Within HSE06+D3, a 2D form of WSTe (Pmma, No. 51) (3 monolayers) is found to have a VBM depth below vacuum of 5.16 eV.
BaPdSbO6 (P312, No. 149) was studied in DFT (PBEsol), where its wavenumber of the lowest-lying optical phonon at the Brillouin zone centre (negative if imaginary) equals 90.10 cm⁻¹.
Within HSE06+D3, BiSb5SeTe8 (Cm) is found to have a mean interlayer distance of 10.30 Å.
MnFe9Co2 intermetallic (P4/mmm, No. 123) was studied in DFT (PBEsol), where its mean density of states in a window of roughly ±0.4 eV centred on EF equals 0.966 states/eV per atom, its spin polarization P close to the Fermi level equals 18.97 % and its maximum spin magnetic moment on a single atom equals 2.542 μ_B.